Computed values

Compound, Symmetry, System, Functional, Remark, Surface energy [J/m^2]
magnesium indium tin oxide MgIn₂SnO₆, "R3, No. 146", (0001)-oriented surface, DFT-r2SCAN, may be polar, 1.33
Hf2ZnAl3, P63/mmc, (11-21) surface, DFT-r2SCAN, -, 1.90
(101̄0) MgZnTeS surface, "P3m1, No. 156", -, r2SCAN+rVV10, -, 0.51
(112) Ga₁₆Ge₈OS₇ surface, "I4̄, No. 82", -, DFT-r2SCAN, -, 0.72
(001) CaTaO₂N surface, "Pna2₁, No. 33", -, DFT-r2SCAN, -, 1.09
Ta6Ni16Ge7, Fm-3m, "(331) surface, no spin", DFT-r2SCAN, -, 2.20
BaAu₂Zn₂ intermetallic, "P4/nmm, No. 129", (103)-oriented surface, r2SCAN+rVV10, -, 0.88
cobalt nickel silicide CoNi₇Si₈, "P1̄, No. 2", "(101̄)-oriented surface, no spin", DFT-r2SCAN, -, 2.01
zirconium cobalt silicide ZrCo₂Si₂, "I4/mmm, No. 139", "(103)-oriented surface, no spin", DFT-PBEsol, -, 2.28
WNi3, Pmmn, "(021) surface, no spin", DFT-r2SCAN, -, 2.71
ScRhAl intermetallic, "Pnma, No. 62", (101)-oriented surface, DFT-r2SCAN, -, 1.58
niobium rhodium silicide Nb₃₆RhSi₂₃, "Pmm2, No. 25", (111)-oriented surface, DFT-r2SCAN, -, 2.43
cesium tantalum nickel selenide Cs₂TaNiSe₄, "C2/c, No. 15", (100)-oriented surface, r2SCAN+rVV10, -, 0.23
(010) Sc₂TeSe₂ surface, "Immm, No. 71", -, r2SCAN+rVV10, -, 0.48
(100) tetragonal perovskite SrHfO₃ surface, -, -, r2SCAN+rVV10, -, 1.58
silver selenide Ag₂Se, "Pnma, No. 62", (012)-oriented surface, r2SCAN+rVV10, perhaps lowered by a distortion, 0.63
(113̄) ScIn₇Si₈O₂₈ surface, "C2, No. 5", -, DFT-r2SCAN, -, 1.38
TaVNi intermetallic, "Amm2, No. 38", "(011)-oriented surface, no spin", DFT-r2SCAN, -, 2.93
silver bismuth telluride Ag₃BiTe₄, "I4̄2m, No. 121", (111)-oriented surface, r2SCAN+rVV10, -, 0.30
HfIr intermetallic, "P2₁/m, No. 11", (111̄)-oriented surface, DFT-r2SCAN, -, 1.88
lutetium yttrium molybdenum oxide Lu₈Y₇MoO₂₄, "P3̄m1, No. 164", (101̄0)-oriented surface, DFT-r2SCAN, -, 1.18
(101̄2) Sc₁₀Ge₃Sb₃ surface, "P6̄2m, No. 189", -, r2SCAN+rVV10, -, 1.32
scandium cobalt silicide ScCo₃Si₂, "P6/mmm, No. 191", "(213̄1)-oriented surface, no spin", DFT-r2SCAN, -, 2.42
CsAu3Ga2, Pnma, (011) surface, DFT-r2SCAN, -, 0.52
NbBe₄ intermetallic, "I4/mmm, No. 139", (110)-oriented surface, DFT-r2SCAN, -, 2.92
dysprosium platinum silicide DyPt₃Si₂, "Imma, No. 74", (121)-oriented surface, DFT-r2SCAN, -, 1.01
lead zirconium titanium oxide Pb₅Zr₂Ti₃O₁₅, "Pmm2, No. 25", (110)-oriented surface, DFT-r2SCAN, -, 0.97
(112̄6) Zr₆ON surface, "R32, No. 155", -, DFT-r2SCAN, -, 1.84
zirconium cadmium antimonide ZrCd₇Sb₁₆, "C2, No. 5", (010)-oriented surface, DFT-r2SCAN, -, 0.35
NaCdBi intermetallic, "Pnma, No. 62", (101)-oriented surface, r2SCAN+rVV10, -, 0.45
(0001) YSiI surface, "P3̄m1, No. 164", -, r2SCAN+rVV10, -, 0.12
lutetium silver sulfide LuAgS₂, "I4₁/amd, No. 141", (211)-oriented surface, r2SCAN+rVV10, -, 0.80